According to r2SCAN+rVV10, F-covered Rh(100) at a coverage of 3.5 F atoms/nm², starting from the clean surface (1.15 nm² surface cell) (remark: from a provisional projection; its electronic state is in doubt) has an average F–Rh ICOHP of added F bonded to 2 Rh of -2.20 eV and a mean ICOBI per F–Rh bond, added F with 2 Rh neighbours of 0.25.